Q: What does DFT (r2SCAN) give for BaPd (P63/mmc)?
A: The CIELAB lightness L* is 69, the CIE a* is 2, the yellowness (b*) is 6 and the colour coordinate C* (CIELAB) is 7.

Task: estimate the DFT (r2SCAN) result for SrNbO2N (P4mm).
Answer: nitrogen electric field gradient (V_zz) -3.64 ×10²¹ V/m², η of the EFG at N 0.00, absolute value of the nuclear quadrupole coupling constant of nitrogen 1.80 MHz and highest zero-field quadrupole resonance frequency of the N nuclei 1.35 MHz